compound & space group & system & theory & result \\
\hline
ruthenium & P6_3/mmc & O_i–S_Ru defect pair, 96-site supercell, 4.13 Å apart, sharing 1 host neighbour, O beside 4 Ru & r²SCAN & relaxation volume difference ΔΩ_rel (pair minus sum of isolated defects) -1.9 Å3; max. displacement of a matrix atom 0.81 Å; QTAIM atomic charge q(O) -0.96 e; minimum O-Ru distance 1.95 Å; QTAIM atomic charge q(S) -0.54 e; minimum S-Ru distance 2.32 Å \\
Cu & Fm-3m & Mn-S pair (Mn on Cu's site and S on Cu's site), 108-site supercell, 3.60 Å apart, on lattice sites 3.57 Å apart, sharing 4 host neighbours & r²SCAN & relaxation volume difference ΔΩ_rel (pair minus sum of isolated defects) 0.0 Å3; max. displacement of a matrix atom 0.05 Å; QTAIM atomic charge q(Mn) 0.71 e; minimum Mn-Cu distance 2.55 Å; off-center displacement of Mn 0.03 Å; QTAIM atomic charge q(S) -0.75 e \\
Mo & Im-3m & B-N pair (interstitial B and interstitial N), 108-site supercell, 2.45 Å apart, sharing 1 host neighbour, B beside 6 Mo, N beside 4 Mo & r²SCAN & relaxation volume difference ΔΩ_rel (pair minus sum of isolated defects) -0.3 Å3; max. displacement of a matrix atom 0.55 Å; QTAIM atomic charge q(B) -0.91 e; minimum B-Mo distance 1.97 Å; QTAIM atomic charge q(N) -1.45 e; minimum N-Mo distance 1.92 Å \\